First-principles data

| crystal | case | theory | remark | result |
|---|---|---|---|---|
| a bilayer of PtSSe (Se-Pt-S from the bottom) on HfS2 sliding from AbC AcB to AbC BaC stacking | sites lettered from the bottom, anions in capitals, strained to a common lattice | LDA | not checked against measurements | maximum lateral shear stress between the layers, starting from AbC AcB stacking 470 MPa |
| HfSSe/SnS2 heterobilayer (HfSSe on top, ordered Se-Hf-S from the bottom) under interlayer sliding from AbC AcB to AbC BaC stacking | sites labeled bottom to top, uppercase for anions and lowercase for cations, strained to the same lattice parameter | LDA | not checked against measurements | maximum lateral shear stress between the layers, starting from AbC BaC stacking 465 MPa |
| parallel-aligned 2L GaS under interlayer sliding from AbbA-BccB to AbbA-CaaC stacking | -2% in-plane biaxial strain, sites labeled bottom to top, uppercase for anions and lowercase for cations | r2SCAN+rVV10 | not checked against measurements; the shear stress is rough | peak shear stress between the layers 274 MPa |
| an antiparallel bilayer of PtS2 sliding from AbC AcB to AbC BaC stacking | under a vertical pressure of 2 GPa, sites lettered from the bottom, anions in capitals | optB86b-vdW | not checked against measurements | peak shear stress between the layers 952 MPa |
| WSSe bilayer sliding from AbA BcB to AbA CaC stacking, lower layer Se-W-S and upper layer S-W-Se from the bottom | vertical pressure Pz = 2 GPa, site labels in bottom-up order, uppercase anions | r2SCAN+rVV10 | not checked against measurements | peak shear stress between the layers 784 MPa; 2D elastic stiffness constant C11 of the monolayer 145.4 N/m; 2D elastic stiffness constant C12 of the monolayer 30.0 N/m |